First-principles data

PET-MAD-S 1.6 (machine-learned potential) gives FrKNaAuTe2 (space group P3m1) an elastic constant C44 of 9.97 GPa, a ν (Hill average) of 0.273, a longitudinal acoustic velocity (polycrystalline average) of 2.560 km/s, a transverse acoustic velocity vT in polycrystalline form of 1.430 km/s and a Debye characteristic temperature from elastic data of 143.4 K.

MACE-MPA-0 (machine-learned potential) predicts that W₂PtAl₃ (space group R3̄m) has an elastic constant C44 of 77.98 GPa, a ν (Hill average) of 0.394, a longitudinal acoustic velocity (polycrystalline average) of 5.378 km/s, a transverse acoustic velocity vT in polycrystalline form of 2.248 km/s and a Debye characteristic temperature from elastic data of 311.4 K.

PET-OMat-S (machine-learned potential) gives Nb₄Ge₃ (space group I4/mmm) an elastic constant C44 of 51.66 GPa, a ν (Hill average) of 0.305, a longitudinal acoustic velocity (polycrystalline average) of 5.506 km/s, a transverse acoustic velocity vT in polycrystalline form of 2.917 km/s and a Debye characteristic temperature from elastic data of 375.6 K.

DFT (r2SCAN) gives RhSi2 (space group Fm-3m) (on the lattice of RhGe2) an elastic constant C44 of 29.44 GPa, a ν (Hill average) of 0.393, a longitudinal acoustic velocity (polycrystalline average) of 4.762 km/s, a transverse acoustic velocity vT in polycrystalline form of 1.999 km/s and a Debye characteristic temperature from elastic data of 261.8 K.